When Hg$_4$Zn$_3$Te$_7$ [R3m] (R3m-ordered, unlike-pair fraction 43%) is calculated with HSE06, the computed lowest direct band-gap energy E$_{dir}$ is 0.597 eV.
When CuIn3As2S2 [P-4m2] is calculated with PET-MAD-S 1.6 (machine-learned potential), the Hill shear modulus is 26.93 GPa, the Young's modulus (Voigt–Reuss–Hill average) is 70.29 GPa, the C11 is 106.9 GPa, the C12 is 24.24 GPa, the C13 is 50.05 GPa and the C33 is 78.46 GPa.